Computed values

isolated Cu adatom on an (210)-oriented fcc Cu surface, supercell enlarged to 180 sites, unreconstructed by RPBE (remark: the same calculation in r2SCAN missed its lab check; this ideal face wouldn't be stable in equilibrium) -> activation energy for migration along [001] 0.60 eV, migration barrier perpendicular to [001] 0.75 eV
TaN (space group P-6m2), silicon diffusing by the vacancy mechanism, on the Ta sublattice, in a pair with one Ta vacancy by PBEsol on r2SCAN geometries (remark: not checked against measurements; a structure wasn't relaxed in its final electronic state; activation energies built on it missed their lab check) -> barrier to migration parallel to the (001) plane 3.68 eV, upper bound on the 3D migration barrier 4.78 eV, energy of the highest solute–vacancy exchange transition state above the lowest-energy solute–vacancy pair 3.69 eV